| Formula | System | Theory | Remark | Result |
|---|---|---|---|---|
| non-crystalline In-Ga oxide of metal composition In:Ga = 2:1 | O atom (neighbours In at 2.03 Å (which has 4 O), In at 2.04 Å (4 O), In at 2.12 Å (6 O); 1.82 Å from the defect) at an O vacancy (charge +2; the missing O was bonded to 3 In and 1 Ga; nearest metals In at 2.3 Å, Ga at 2.4 Å, In at 2.5 Å, In at 3.2 Å and Ga at 3.5 Å), 1 eV line broadening, absolute energy scale set by the measured peak of ZnO | r²SCAN with a full core hole | not checked against measurements; a learned potential made the glass | O K-edge σ_abs at peak 1 of 3 1.15 Mb; peak absorption cross section at the oxygen K edge (2nd peak out of 3) 0.69 Mb; O K-edge XANES intensity at the top of peak 3 of 3 (as a cross section) 0.40 Mb |
| non-crystalline Ga-Zn oxide of metal composition Ga:Zn = 2:1 | O atom (neighbours Ga at 1.86 Å (which has 4 O), Ga at 1.89 Å (4 O), Ga at 1.90 Å (4 O)), pristine, quenched model 8, 1 eV broadening, energies calibrated against the measured ZnO peak | r²SCAN with a full core hole | not checked against measurements; a learned potential made the glass | O K-edge σ_abs at peak 1 of 3 1.06 Mb; peak absorption cross section at the oxygen K edge (2nd peak out of 3) 1.34 Mb; O K-edge XANES intensity at the top of peak 3 of 3 (as a cross section) 0.41 Mb |
| non-crystalline In–Ga–Zn oxide with [In]:[Ga]:[Zn] = 2:1:1 | O atom (neighbours Zn at 2.07 Å (which has 4 O), In at 2.15 Å (5 O), In at 2.26 Å (5 O), In at 2.35 Å (6 O)), pristine, quenched model 5, 1 eV broadening, energies calibrated against the measured ZnO peak | r²SCAN with half a core hole | not checked against measurements; a learned potential made the glass | O K-edge σ_abs at peak 1 of 4 1.04 Mb; peak absorption cross section at the oxygen K edge (2nd peak out of 4) 1.19 Mb; O K-edge XANES intensity at the top of peak 3 of 4 (as a cross section) 0.40 Mb; σ_peak (O K-edge, peak 4 of 4) 0.40 Mb |
| amorphous In-Ga-Zn oxide (In:Ga:Zn = 10:1:1) | O atom (neighbours In at 2.09 Å (which has 5 O), In at 2.15 Å (5 O), In at 2.18 Å (6 O)), defect-free, quenched sample 1, 1 eV broadening, energy scale calibrated to ZnO's measured peak | r²SCAN with a full core hole | not checked against measurements; a learned potential made the glass | O K-edge σ_abs at peak 1 of 2 1.14 Mb; peak absorption cross section at the oxygen K edge (2nd peak out of 2) 0.61 Mb |